Relaxed structures from a DFT study of these cases:
- cleavage on the (211) plane of CoAl (Pm-3m)
- the (211) surface of CoAl (Pm-3m)

They can include metastable forms, forms that only their symmetry keeps from distorting, and reference structures, such as a clean host or a free molecule. Many lattices were held, and may come from another functional. Learned potentials proposed many of the starting structures, and made any amorphous part.

A slab (14 Al and 14 Co atoms), relaxed in r2SCAN with the first 6 atoms held:
28
Lattice="3.9878 0 0 0 4.884 0 0 0 28.6" pbc="T T F"
Co 0 1.628 13.157
Al 0 4.07 13.157
Co 1.994 0 14.308
Al 1.994 2.442 14.308
Al 0 0.814 15.459
Co 0 3.256 15.459
Co 0 1.369 6.528
Al 1.994 2.528 7.313
Co 1.994 0.103 7.445
Co 0 3.243 8.493
Al 0 0.773 8.643
Co 1.994 1.631 9.727
Al 1.994 4.057 9.665
Al 0 2.455 10.826
Co 0 4.88 10.879
Al 1.994 0.817 12.001
Co 1.994 3.259 12.006
Co 1.994 1.633 16.61
Al 1.994 4.075 16.618
Co 0 0.001 17.745
Al 0 2.447 17.773
Al 1.994 0.842 18.926
Co 1.994 3.279 18.921
Co 0 1.644 20.052
Al 0 4.053 20.074
Co 1.994 0.112 21.188
Al 1.994 2.556 21.299
Al 0 0.531 22.246

A slab (14 Al and 14 Co atoms), relaxed in r2SCAN with the first 8 atoms held:
28
Lattice="3.9878 0 0 0 4.884 0 0 0 27.5" pbc="T T F"
Al 1.993 0.814 12.006
Co 1.993 3.256 12.006
Co 0 1.628 13.157
Al 0 4.07 13.157
Co 1.993 0 14.308
Al 1.993 2.442 14.308
Al 0 0.814 15.459
Co 0 3.256 15.459
Al 0 4.008 6.258
Co 0 1.525 6.394
Al 1.993 2.425 7.317
Co 1.993 4.881 7.38
Al 0 0.793 8.571
Co 0 3.236 8.567
Co 1.993 1.63 9.719
Al 1.993 4.065 9.669
Al 0 2.437 10.851
Co 0 4.874 10.863
Co 1.993 1.64 16.602
Al 1.993 4.077 16.615
Co 0 0.002 17.746
Al 0 2.451 17.798
Al 1.993 0.841 18.896
Co 1.993 3.283 18.901
Co 0 1.64 20.087
Al 0 4.095 20.152
Co 1.993 0.114 21.076
Al 1.993 2.514 21.21

A slab (28 Al and 28 Co atoms), relaxed in r2SCAN with the first 16 atoms held:
56
Lattice="0 4.884 0 -7.9755 0 0 0 0 27.5" pbc="T T F"
Al -5.982 0.814 12.006
Al -1.994 0.814 12.006
Co -5.982 3.256 12.006
Co -1.994 3.256 12.006
Co -3.988 1.628 13.157
Co 0 1.628 13.157
Al -3.988 4.07 13.157
Al 0 4.07 13.157
Co -5.982 0 14.308
Co -1.994 0 14.308
Al -5.982 2.442 14.308
Al -1.994 2.442 14.308
Al -3.988 0.814 15.459
Al 0 0.814 15.459
Co -3.988 3.256 15.459
Co 0 3.256 15.459
Al -3.988 4.002 6.256
Al 0 4.002 6.256
Co -3.988 1.518 6.391
Co 0 1.518 6.391
Al -5.982 2.418 7.315
Al -1.994 2.418 7.315
Co -5.982 4.874 7.379
Co -1.994 4.874 7.379
Al -3.988 0.789 8.57
Al 0 0.789 8.57
Co -3.988 3.231 8.564
Co 0 3.231 8.564
Co -5.982 1.626 9.718
Co -1.994 1.626 9.718
Al -5.982 4.062 9.668
Al -1.994 4.062 9.668
Al -3.988 2.435 10.85
Al 0 2.435 10.85
Co -3.988 4.872 10.863
Co 0 4.872 10.863
Co -5.982 1.64 16.602
Co -1.994 1.64 16.602
Al -5.982 4.077 16.615
Al -1.994 4.077 16.615
Co -3.988 0.002 17.747
Co 0 0.002 17.747
Al -3.988 2.45 17.797
Al 0 2.45 17.797
Al -5.982 0.839 18.896
Al -1.994 0.839 18.896
Co -5.982 3.281 18.901
Co -1.994 3.281 18.901
Co -3.988 1.638 20.086
Co 0 1.638 20.086
Al -3.988 4.094 20.151
Al 0 4.094 20.151
Co -5.982 0.11 21.074
Co -1.994 0.11 21.074
Al -5.982 2.51 21.209
Al -1.994 2.51 21.209

A slab (28 Al and 28 Co atoms), relaxed in r2SCAN with the first 12 atoms held:
56
Lattice="0 4.884 0 -7.9755 0 0 0 0 28.6" pbc="T T F"
Co -3.988 1.628 13.157
Co 0 1.628 13.157
Al -3.988 4.07 13.157
Al 0 4.07 13.157
Co -5.981 0 14.308
Co -1.994 0 14.308
Al -5.981 2.442 14.308
Al -1.994 2.442 14.308
Al -3.988 0.814 15.459
Al 0 0.814 15.459
Co -3.988 3.256 15.459
Co 0 3.256 15.459
Al -3.988 3.977 6.293
Co -3.988 1.536 6.455
Al -6.039 2.416 7.323
Al -1.936 2.416 7.323
Co -5.923 4.846 7.467
Co -2.053 4.846 7.467
Al 0 0.794 8.419
Co 0 3.261 8.536
Al -3.988 0.763 8.607
Co -3.988 3.193 8.615
Co -5.995 1.611 9.711
Co -1.98 1.611 9.711
Al -5.992 4.048 9.689
Al -1.983 4.048 9.689
Al 0 2.441 10.817
Co 0 0.005 10.864
Al -3.988 2.419 10.859
Co -3.988 4.861 10.881
Al -5.988 0.807 11.997
Al -1.987 0.807 11.997
Co -5.984 3.249 12.012
Co -1.991 3.249 12.012
Co -5.984 1.634 16.603
Co -1.991 1.634 16.603
Al -5.988 4.076 16.619
Al -1.987 4.076 16.619
Co -3.988 0.022 17.735
Al 0 2.442 17.799
Al -3.988 2.464 17.756
Co 0 4.878 17.752
Al -5.992 0.835 18.926
Al -1.983 0.835 18.926
Co -5.995 3.272 18.905
Co -1.98 3.272 18.905
Co -3.988 1.69 20.001
Al -3.988 4.12 20.008
Co 0 1.622 20.079
Al 0 4.089 20.196
Co -5.923 0.037 21.149
Co -2.053 0.037 21.149
Al -6.039 2.467 21.293
Al -1.936 2.467 21.293
Co -3.988 3.347 22.16
Al -3.988 0.906 22.322
